crystal & system & functional & remark & quadrupole coupling C_Q of ⁷¹Ga [MHz] \\
\hline
a-InGaZnO4 & Ga atom (bonded to 4 O; 3.81 Å from the defect) at an O vacancy holding two H (charge +2; as one H on metal and a hydroxyl; the missing O was bonded to 3 In and 1 Zn; nearest metals In at 2.0 Å, In at 2.3 Å, In at 2.4 Å, Zn at 2.4 Å and Zn at 3.0 Å) & LAK on r2SCAN geometries & such values missed their lab check; a learned potential made the glass & -13.7 \\